IrCo₂AgAl₄ intermetallic (R3̄m), (112̄0)-oriented surface, 8.4 Å slab; r²SCAN; mean nearest-neighbor separation 2.478 angstrom; film thickness (nucleus to nucleus) 6.758 angstrom; shortest interatomic distance 2.375 angstrom
In₃Sn intermetallic (I4/mmm), (100)-oriented surface, 4.7 Å slab; r²SCAN; mean nearest-neighbor separation 3.205 angstrom; film thickness (nucleus to nucleus) 3.677 angstrom; shortest interatomic distance 3.180 angstrom